Simulation summary

Calculations on the (001) surface of CdAs (Pbca) (8.2 Å film) with LDA yield an electron affinity of 4.04 eV.

Calculations on the (100) surface of HfO2 (P42/nmc) (3.6 Å film) with rev-vdW-DF2 yield an electron affinity of 2.63 eV. When HfO2 (phase not stated) is measured, the electron affinity is 2.5 eV.

Calculations on a 2D slab of ZrSe3 (#11) (layer count 1) with r2SCAN+rVV10 yield an electron affinity of 4.78 eV.

Calculations on a 2D slab of 3R-MoSSe (2L) with optB86b-vdW (remark: doubtful) yield an electron affinity of 3.77 eV.

With PBE0@PBE, we obtain for the (001) surface of scheelite-type SrMoO4 (I41/a) (12.2 Å film) an electron affinity of 2.57 eV.

With HSE06, we obtain for the (001) surface of TaVO5 (P21/m) (12.4 Å film) an electron affinity of 4.97 eV.

Calculations on the (0 0 1) surface of GeSiO4 (#113) (film thickness 11.2 Å) with LDA yield an electron affinity of 5.86 eV.

With r²SCAN, we obtain for the (0 1 0) surface of TiGeO4 (#65) (film thickness 9.6 Å) an electron affinity of 6.58 eV.